* monoclinic PoSe2 [C2/m]: LDA (remark: doubtful: it relaxed to a cell whose proportions differ from the given one's by over 8%) ΔHf -0.05 eV per atom
* hexagonal BaLiAs [P63/mmc]: PBEsol ΔHf -1.00 eV per atom
* SnCl3 [R-3]: SCAN+rVV10 ΔHf -1.03 eV per atom
* tetragonal Pd2VNb [P4/mmm]: r²SCAN+SOC ΔHf -0.24 eV per atom
* rhombohedral Al5Zn3 [R-3m]: HSE06 (remark: doubtful: it includes the strain energy of another functional's geometry) ΔHf 0.03 eV per atom
* Ir3Se8 [R-3]: r²SCAN+rVV10 (remark: doubtful: it includes the strain energy of another functional's geometry) ΔHf -0.37 eV per atom
* hexagonal VMoB4 [P6/mmm]: AM05 (remark: doubtful: it includes the strain energy of another functional's geometry) ΔHf -0.61 eV per atom
* In2Si2Te3S3 [Cm]: SevenNet-l3i5+D3(BJ) (machine-learned potential) ΔHf -0.45 eV per atom
* cubic TaZrK2O6 [Fm-3m]: PBEsol ΔHf -2.63 eV per atom
* tetragonal SnRuIrTi [I-4m2]: r2SCAN ΔHf -0.61 eV per atom
* tetragonal Ag3Ti2Hf [P4/mmm]: PBEsol ΔHf 0.06 eV per atom
* trigonal Ta3Hf2N4 [P-3m1]: SevenNet-0 (machine-learned potential) ΔHf -1.25 eV per atom